| Crystal | Theory | Remark | Result |
|---|---|---|---|
| CuInS2(110) [I-42d]/BeTe(110) [F-43m] junction | DFT-HSE06 | - | valence band lineup (CuInS2 measured from BeTe) -0.52 eV |
| R-3m RbErO2(10-14) on I41/amd ThCl4(100) | r2SCAN+rVV10 with HSE06 band edges | 4f levels left out | valence band lineup (RbErO2 measured from ThCl4) 3.72 eV; conduction band lineup (RbErO2 measured from ThCl4) 3.73 eV |
| Mo2C(101) [Pbcn]/ZrO2(111) [Fm-3m] interface | r2SCAN+rVV10 | this method failed a lab check: work of separation | ideal work of separation (W_sep) 1.86 J/m2 |
| GeSe(100) [Pnma]/Si2CN4(100) [Aea2] interface | r2SCAN+rVV10 | - | ideal work of separation (W_sep) 0.72 J/m2; minimum interfacial distance 1.91 Å; interface dipole Δ -0.42 eV |